First-principles data

Mg2Rh3Ga2 in C2/m by r2SCAN meta-GGA => plasma frequency 4.84 eV, square root of the mean-square Fermi velocity 5.85 ×10⁵ m/s, ρ$_{0}$ × λ 12.9 ×10⁻¹⁶ Ω m², lowest free-carrier plasma energy 4.05 eV, ħω_p (max) 5.21 eV, resistivity–mean free path product along the best axis 11.3 ×10⁻¹⁶ Ω m²